- HfZrN2 (P-6m2), 50% unlike-species pairs, P-6m2 ordering: DFT-r2SCAN density of states N(E) averaged over approximately EF ± 0.4 eV 0.233 states/eV per atom
- Mo3ReS8 (Imm2), (010) plane strained biaxially by -1.5%: GFN1-xTB (tight binding) (remark: doubtful: it relaxed to a cell whose proportions differ from the given one's by over 8%) density of states N(E) averaged over approximately EF ± 0.4 eV 0.228 states/eV per atom, strain energy Es 4.669 meV/atom, ⟨σ∥⟩ (tension positive) -2.775 GPa
- Ni2AlO4 (I41/amd): DFT-PBE (remark: not the ground state; doubtful) density of states N(E) averaged over approximately EF ± 0.4 eV 0.473 states/eV per atom
- Ti3TaSi8 (Cm): DFT-PBEsol density of states N(E) averaged over approximately EF ± 0.4 eV 0.339 states/eV per atom
- Ca3Cd8 (Im-3m): DFT (LDA) (remark: doubtful) density of states N(E) averaged over approximately EF ± 0.4 eV 0.482 states/eV per atom
- Co2Pd2SiGe (Pm): vdW-DF-cx density of states N(E) averaged over approximately EF ± 0.4 eV 0.688 states/eV per atom, spin polarisation in the vicinity of the Fermi level -32.54 %, largest atomic spin magnetic moment 0.687 μB
- CuMnSeTe (Fmm2): DFT-PBE (remark: not the ground state; doubtful) density of states N(E) averaged over approximately EF ± 0.4 eV 0.692 states/eV per atom
- Rh2NiAgAl12 (I4/mmm), external pressure of 6 GPa: DFT-PBEsol density of states N(E) averaged over approximately EF ± 0.4 eV 0.338 states/eV per atom
- WMoAl10 (P312), shear strain of +1.12% between the [11-20] and [1-100] directions: PBE+rVV10L density of states N(E) averaged over approximately EF ± 0.4 eV 0.182 states/eV per atom
- IrMn (P4/mmm): PW91 (remark: doubtful: the run may have ended in a false, metastable or unconverged electronic or spin state) density of states N(E) averaged over approximately EF ± 0.4 eV 1.030 states/eV per atom, largest atomic spin magnetic moment 2.256 μB
- LiPdGa2 (Fm-3m): DFT (LDA) density of states N(E) averaged over approximately EF ± 0.4 eV 0.252 states/eV per atom
- MnFe2PdNi8 (P4mm): DFT (LDA) density of states N(E) averaged over approximately EF ± 0.4 eV 1.005 states/eV per atom, spin polarisation in the vicinity of the Fermi level -33.39 %, largest atomic spin magnetic moment 3.111 μB
- ScB5N6 (P3m1), in the unit cell of AlB5N6: PBE+D3(BJ) (remark: doubtful) density of states N(E) averaged over approximately EF ± 0.4 eV 0.102 states/eV per atom
- Mo3ReS5Se3 (Pm), (001) plane strained biaxially by +1.5%: PBE+D3(BJ) density of states N(E) averaged over approximately EF ± 0.4 eV 0.292 states/eV per atom, strain energy Es 5.186 meV/atom, ⟨σ∥⟩ (tension positive) 3.186 GPa
- Li8RhO6 (P63cm): DFT-r2SCAN (remark: doubtful: the k-mesh, or the interpolation on it, may be too coarse) density of states N(E) averaged over approximately EF ± 0.4 eV 0.064 states/eV per atom
- Ta2NbMoCo8 (P3m1), uniaxial strain ∥ [0001]: +0.8%: DFT-PBE density of states N(E) averaged over approximately EF ± 0.4 eV 1.492 states/eV per atom, spin polarisation in the vicinity of the Fermi level -11.97 %, largest atomic spin magnetic moment 1.115 μB, strain energy Es 0.783 meV/atom, tension-positive uniaxial stress 2.412 GPa